Calculated properties

In the lab, Si (Fd-3m) shows a defect level below the conduction band of 0.62 eV (for Nb, donor, Nb implanted, junction space-charge techniques). HSE06 gives substitutional Nb in diamond cubic Si [Fd-3m, cubic] (spin magnetic moments of 0 and 1 μB in charge states +1 and 0, respectively) a transition level ε(0/1+) measured from the VBM of 0.39 eV and a donor ionization energy (0/1+) of 0.75 eV. r²SCAN gives Mg on the Si site in β-Si₃N₄ (lowest-energy structure taken separately for each charge) (remark: not checked against measurements) a transition level ε(2−/1−) measured from the VBM of 0.90 eV, a shift per unit pressure of the (-1/-2) defect level measured from the valence band edge, ET − EV of 2 meV/GPa and a pressure derivative of the (-1/-2) level depth below the conduction-band minimum of 13 meV/GPa. HSE06 predicts that Cr on La's site in hexagonal La2O3 [P-3m1] (in its lowest form at each charge) (remark: not checked against measurements) has a transition level ε(0/1+) measured from the VBM of 2.86 eV, a shift per unit pressure of the (+1/0) defect level measured from the valence band edge, ET − EV of -16 meV/GPa and a pressure derivative of the (+1/0) level depth below the conduction-band minimum of 21 meV/GPa. r2SCAN+rVV10 with HSE06 band edges + a hydrogenic model with r2SCAN's band mass predicts that the Na interstitial in 3R-MoS₂ [R3m, rhombohedral] (remark: a lower state may be missing) has a transition level ε(0/1+) measured from the VBM of 1.35 eV and a donor ionization energy (0/1+) of 0.08 eV. HSE06 predicts that Au on the Al site in ordered In₀.₁₂₅Al₀.₈₇₅N [Cm, monoclinic] (atomically ordered alloy, substitution at the 4b Wyckoff site, 4 neighbouring N atoms, average site–N distance 1.90 Å) (remark: spin-orbit coupling matters here, and is left out; less sure for a partly filled d or f shell; a lower state may be missing; the host's gap may be too narrow) has a transition level ε(0/1+) measured from the VBM of 0.91 eV, a donor ionization energy (0/1+) of 3.64 eV, an acceptor ionization energy (1−/0) of 1.71 eV and a transition level ε(1−/0) measured down from the CBM of 2.84 eV. DD-PBE0 on r2SCAN geometries predicts that lanthanum interstitial in amorphous Al₂SiO₅ (cell average, taking the minimum-energy configuration from each cell) (remark: not checked against measurements; a learned potential made the glass; a charge between them is left out, as it didn't stay on the guest) has a transition level ε(1+/3+) measured from the VBM of 5.47 eV. HSE06 predicts that the As interstitial in rhombohedral BaTiO₃ (remark: a lower state may be missing; an unsure finite-size correction; the host's gap is unsure; this method missed its lab check) has a transition level ε(3+/5+) measured from the VBM of 1.37 eV and a transition level ε(3+/5+) measured down from the CBM of 2.92 eV. HSE06 gives Al on Zn's site next to a vacancy of O in InGaZnO4 [P2/m] (with its cations ordered, on the O site with 3 In + 1 Zn neighbours at a mean 2.12 Å, net spin 0 μB at charge +3 and 1 μB at charge +2) (remark: one charge is never the lowest (negative U); the pair isn't bound at some charges) a transition level ε(2+/3+) measured from the VBM of 2.49 eV and a transition level ε(2+/3+) measured down from the CBM of 0.53 eV. r2SCAN with HSE06 band edges predicts that H on As's site in zinc-blende AlAs [F-43m] (remark: a charge may not be stable) has an acceptor ionization energy (1−/0) of 1.72 eV, a transition level ε(1−/0) measured down from the CBM of 0.37 eV, a transition level ε(2−/1−) measured from the VBM of 1.95 eV and a transition level ε(2−/1−) measured down from the CBM of 0.14 eV. DD-r2SCAN gives Hg on the Zr site in m-ZrO₂ (overall spin moment 0 μB when the defect charge is 0, 1 μB when it is -1, metastable arrangement when it is 0) (remark: one charge is never the lowest (negative U)) an acceptor ionization energy (1−/0) of 1.19 eV and a transition level ε(1−/0) measured down from the CBM of 4.82 eV. HSE06 gives freestanding monolayer h-BN with O₂ at the N site (remark: such values missed their lab check) a transition level ε(0/1+) measured from the VBM of 0.38 eV, a Fermi-level position of the +1/0 charge-state transition, with the vacuum level as zero of -6.19 eV, an acceptor ionization energy (1−/0) of 2.37 eV and a Fermi-level position of the 0/-1 charge-state transition, with the vacuum level as zero of -4.20 eV. r2SCAN with HSE06 band edges gives As on the Li site in LiNbO3-type LiTaO₃ (remark: the host's gap is unsure) a transition level ε(2+/4+) measured from the VBM of 2.92 eV and a transition level ε(2+/4+) measured down from the CBM of 2.51 eV. HSE06 predicts that Sn on Ca's site in CaF2 [Fm-3m] (remark: the host's gap may be too narrow) has a transition level ε(4−/3−) measured from the VBM of 9.11 eV and a transition level ε(4−/3−) measured down from the CBM of 0.33 eV. G₀W₀@r2SCAN + r2SCAN relaxation energies predicts that P on the O site in monoclinic HfO₂ (4e Wyckoff site with mixed coordination by hafnium (3) and oxygen (1), ⟨d⟩ = 2.19 Å over all neighbours) (remark: an unsure finite-size correction; the host's gap may be too narrow; not converged with the cell's size; not checked against measurements) has a transition level ε(3+/5+) measured from the VBM of 2.57 eV. DD-RSH-CAM gives Sb on the P site in B3 AlP (remark: not converged with the cell's size) a transition level ε(0/1+) measured from the VBM of 0.29 eV and a donor ionization energy (0/1+) of 2.20 eV. HSE06 gives Hf-substitutional Ta in freestanding ML 1T-HfS₂ (remark: depends on the cell's size; such values missed their lab check) a transition level ε(2−/1−) measured from the VBM of 2.56 eV, a transition level ε(2−/1−) measured down from the CBM of -0.38 eV and a Fermi-level position of the -1/-2 charge-state transition, with the vacuum level as zero of -4.50 eV.